Computed values

hybrid DFT (HSE06) predicts that Y3MoC3 (space group Cmcm) has a N(E) within ~0.4 eV of E<sub>F</sub> of 0.352 states/eV per atom.

DFT (r2SCAN) gives a neutral Al vacancy (site 2 of 3) in Zr<sub>2</sub>CoAl<sub>8</sub> (space group P4/mmm, #123) (33-atom simulation cell) a N(E) within ~0.4 eV of E<sub>F</sub> of 0.341 states/eV per atom.

r²SCAN+rVV10 gives PdAgF<sub>6</sub> (space group P-1, #2) (remark: doubtful: the average over energy may be far from the value at the Fermi level itself, and can even change the other way) a N(E) within ~0.4 eV of E<sub>F</sub> of 0.475 states/eV per atom.

DFT (PBEsol) gives a substitutional Zn impurity at the Cu site (next to 7 Al and 7 Cu) in Cu<sub>4</sub>Al<sub>3</sub> (space group R-3, #148) (dopant: Zn, 6.25%) a N(E) within ~0.4 eV of E<sub>F</sub> of 0.227 states/eV per atom.

hybrid DFT (HSE06) gives a substitutional Mg impurity at the Pd site in PdAl (space group P2<sub>1</sub>3, #198) (dopant: Mg, 6.25%) a N(E) within ~0.4 eV of E<sub>F</sub> of 0.141 states/eV per atom.

DFT (PBEsol) predicts that a neutral Ba vacancy in BaAuP (space group P-3m1, #164) (54-atom simulation cell) has a N(E) within ~0.4 eV of E<sub>F</sub> of 0.161 states/eV per atom.

hybrid DFT (HSE06) predicts that ZrNi<sub>3</sub>Ge<sub>2</sub> (space group P6<sub>3</sub>/mmc, #194) has a N(E) within ~0.4 eV of E<sub>F</sub> of 0.451 states/eV per atom.

hybrid DFT (HSE06) gives Mo<sub>3</sub>CAs (space group Cmcm, #63) a N(E) within ~0.4 eV of E<sub>F</sub> of 0.552 states/eV per atom.